Calculated properties

| Crystal | Space group | System | Theory | Remark | Result |
|---|---|---|---|---|---|
| D03 Fe3Ge | - | Sn_Fe (next to 4 Fe and 4 Ge), 1 out of 24 | r²SCAN | - | density of states within about 0.4 eV of the Fermi level 0.603 states/eV per atom; spin polarisation near the Fermi level -43.93 %; net spin moment of the cell 56.34 μB; largest spin moment on one atom 2.840 μB |
| NbTaHfTe6 | Cm | - | PET-OMat-S (machine-learned potential) | doubtful: it includes the strain energy of another functional's geometry | formation energy -0.52 eV per atom |
| ordered In2S0.5SeTe1.5 | Cm | Ge_In (next to 5 Te), 1 out of 12 | r2SCAN+D3(BJ) | doubtful: the cells may differ in a second way, such as a distortion that only some of them made, so their differences needn't come from the stated change | density of states within about 0.4 eV of the Fermi level 0.258 states/eV per atom |
| IrHf2Si2 | C2/m | - | r²SCAN | - | density of states within about 0.4 eV of the Fermi level 0.325 states/eV per atom |